[PET-OMat-S (machine-learned potential)] AgLiCl2 (space group P4/mmm, no. 123): lowest zone-center optical phonon frequency (negative if imaginary) = -139.7 1/cm
[GGA-PBE] NiCoTe2 (space group P-3m1, no. 164), at 20 GPa: lowest zone-center optical phonon frequency (negative if imaginary) = 135.7 1/cm